First-principles data

crystal	space group	case	method	remark	result
HgIn2Se2	R-3m	-	MS2	-	harmonic average of the effective mass of holes over crystal directions 0.565 m_e
delafossite YCuO2	R-3m	+1% biaxial strain in the (11-20) plane	HSE06 hybrid DFT	-	atomic volume 15.5 Å³ per atom
LaHCl2	R3m	-	rVV10	doubtful	harmonic average of the effective mass of holes over crystal directions 1.799 m_e
VHfNbC3	P-3m1	-	HSE06 hybrid DFT	doubtful: it includes the strain energy of another functional's geometry	formation enthalpy -0.72 eV atom⁻¹
HgGe2Sn2Te5	Imm2	-	DFT (PBEsol)	-	atomic volume 28.0 Å³ per atom
ScVN2	R-3m	-	HSE06 hybrid DFT	without LO-TO splitting	top zone-centre optical mode 674 cm⁻¹
CsYIn2I4Br2	P1	-1% [001] uniaxial strain	DFT (PBEsol)	-	frequency of the lowest Γ-point optical mode (negative values denote imaginary frequencies) 24.59 cm⁻¹; ε∞ (isotropic average) 4.466; static refractive index n(0) averaged over directions 2.113
V3C2	R-3c	-	DFT (PBEsol)	-	intrinsic resistivity at 300 K 45.0 μΩ cm
Zr3S2Se4	R3	at 1 gigapascals	r2SCAN+D3(BJ)	without LO-TO splitting	top zone-centre optical mode 310 cm⁻¹
AuCdCuZn	F-43m	-	r2SCAN meta-GGA	-	calculated energy band gap 0.00 eV
ordered In0.5Ga0.5Bi	Pmm2	-	PBEsol+D3(BJ)	-	electronic DOS in a window of about ±0.2 eV centered on the Fermi energy 0.470 states/eV per atom
ordered CsGaBr2.5Cl0.5	P1	-	DFT (PBEsol)	-	θD from elastic constants 83.84 K
ordered Si0.5Ge0.5	R-3m	under biaxial strain of -1.5% in the (0001) plane	HSE06 hybrid DFT	-	calculated lowest direct band-gap energy E_dir 1.408 eV
Nb2Au	P4/nmm	-	HSE06 hybrid DFT	-	atomic volume 17.6 Å³ per atom
Pd3Cu5	Cmmm	+0.8% [001] uniaxial strain	HSE06 hybrid DFT	doubtful	electronic DOS in a window of about ±0.2 eV centered on the Fermi energy 0.238 states/eV per atom
D022 TaAl3	I4/mmm	under biaxial strain of +2% in the (001) plane	r2SCAN meta-GGA	without LO-TO splitting	top zone-centre optical mode 340 cm⁻¹
ordered PbS0.8Te0.2	R-3m	-	PET-OMat-S (machine-learned potential)	-	frequency of the lowest Γ-point optical mode (negative values denote imaginary frequencies) 19.29 cm⁻¹
Ta2HfSnSe8	C2/m	-	optB88-vdW	-	calculated energy band gap 0.00 eV
ordered ZnSe0.8Te0.2	R3m	-	DFT (PBEsol)	-	frequency of the lowest Γ-point optical mode (negative values denote imaginary frequencies) 33.27 cm⁻¹; lattice thermal conductivity at 300 K, averaged over x, y and z 11.19 W/mK; basal-plane (⊥ c) lattice thermal conductivity at T = 300 K 12.39 W/mK; direction-averaged lattice contribution to the thermal conductivity at 300 K with every element isotopically pure 11.67 W/mK
CsPN2	Fd-3m	-	GAM	-	atomic volume 14.1 Å³ per atom
RbKAuBi	P2_1/m	-	BEEF-vdW	doubtful	harmonic average of the effective mass of holes over crystal directions 1.437 m_e
Cd4SnSe5	I4/mmm	-1% uniaxial strain along [110]	HISS	-	electronic DOS in a window of about ±0.2 eV centered on the Fermi energy 0.078 states/eV per atom; total energy per atom referenced to zero strain 0.820 meV/atom; uniaxial stress (+ tensile, − compressive) -1.113 GPa
Pd3PtGeSi3	P4mm	-	PET-MAD-S 1.6 (machine-learned potential)	-	frequency of the lowest Γ-point optical mode (negative values denote imaginary frequencies) 18.08 cm⁻¹
BaMg2Cu2	I4/mmm	-	PET-OMat-S (machine-learned potential)	-	isotropic shear modulus μ (Hill approximation) 15.49 GPa; Hill-averaged Young's modulus 40.76 GPa; C11 51.44 GPa; C12 28.66 GPa; C13 29.39 GPa; C33 53.32 GPa